rev-vdW-DF2//r²SCAN+rVV10 predicts that the reaction O-H* + CoCp2 → O-Co(C5H5)* + CpH (CoCp2 = bis(cyclopentadienyl)cobalt) at a full inhibitor layer of (dimethylamino)trimethylsilane (bound by SiMe3(NMe2) + H* → SiC3H9* + C2H7N; 2.8 per nm²), less one molecule per cell, on a-SiO2 with an OH site density of 4.1 sites/nm² (1.45 nm² periodic slab model) (remark: not checked against measurements; one patch of a glass that a learned potential made; the slab has a lower form) has a TS energy relative to separated reactants of 0.97 eV, an activation energy from the adsorbed state of 1.65 eV, a change in transition-state energy on inhibition, inhibited minus uninhibited, most favourable site on each surface of 1.02 eV, a ΔEr for forming the adsorbed products from the non-interacting reactants of 0.34 eV and a reaction energy from the separated reactants to the separated products of 1.29 eV.

rev-vdW-DF2//r²SCAN+rVV10 gives the reaction [C2F3O2]* + Hf(NMe2)4 → NMe2* + [C2F3O2]Hf(NMe2)3* (Hf(NMe2)4 = tetrakis(dimethylamido)hafnium) at a full inhibitor layer of CF3COOH (bound by CF3COOH → C2O2F3* + ½ H2; 6.3 per nm²), less one molecule per cell, on bare (0001) face of ruthenium (1.57 nm² periodic slab model) (remark: not checked against measurements; from a constrained structure, not a true saddle) a TS energy relative to separated reactants of 1.30 eV.

r²SCAN+rVV10 predicts that the reaction [C2H3O2]* + Mo(PhEt)2 → [C2H3O2]Mo(PhEt)* + PhEt (Mo(PhEt)2 = bis(ethylbenzene)molybdenum) at a full inhibitor layer of acetic acid (bound by AcOH + NH2* → C2H3O2* + NH3; 4.3 per nm²) on amorphous Si3N4 with 4.3 NH2 and 4.3 NH per nm² (1.16 nm² cell) (remark: not checked against measurements; from a constrained structure, not a true saddle; its edge-sharing tetrahedra may be unusually reactive; one patch of a glass that a learned potential made; the slab has a lower form; the top may be a constrained point on the way into the layer) has a TS energy relative to separated reactants of 1.51 eV.

optB88-vdW//r²SCAN+rVV10 gives the reaction [CH3S]* + Hf(NMe2)4 → NMe2* + [CH3S]Hf(NMe2)3 (Hf(NMe2)4 = tetrakis(dimethylamido)hafnium) at a full inhibitor layer of methanethiol (bound by MeSH → CH3S* + ½ H2; 8.1 per nm²) on bare (110) face of tungsten (1.48 nm² periodic slab model) (remark: not checked against measurements; from a constrained structure, not a true saddle) a TS energy relative to separated reactants of 4.29 eV and an activation energy from the adsorbed state of 5.23 eV.